Cd2Be2SSe3 in P3m1, #156 by TM → V/N 21.5 Å^3/atom
SrAgIn in C2/m, #12 by DFT-HSE06 → V/N 28.4 Å^3/atom
Mg2Zn4Se5Te in P3, #143 by r2SCAN+SOC → V/N 24.9 Å^3/atom
Sc2GaN3 in I4/mmm, #139, (001)-plane biaxial strain: +2% by PET-OMAD-S (machine-learned potential) → V/N 10.9 Å^3/atom
ZrSn2S5Se in P3m1, #156 by sX-LDA → V/N 22.8 Å^3/atom
Cr2InB2 in Cmmm, #65, under uniaxial strain of +3% in the [010] direction by DFT-HSE06 → V/N 10.7 Å^3/atom
Cs2InSb in Amm2, #38 by SCAN+rVV10 → V/N 48.2 Å^3/atom
Hg4SeS2Te in Pm, #6 by DFT-HSE06 → V/N 29.1 Å^3/atom
Cd2MnTe3 in P63mc by HISS (remark: not the ground state) → V/N 34.2 Å^3/atom
Ta3ZrW2 in P4/mmm, #123, under uniaxial strain of +3% in the [001] direction by DFT-r2SCAN → V/N 18.2 Å^3/atom
Sr2AgGa in Amm2, #38 by DFT-r2SCAN → V/N 31.6 Å^3/atom
Ca2Ga2Se5 in P-3m1, #164 by rev-vdW-DF2 → V/N 26.2 Å^3/atom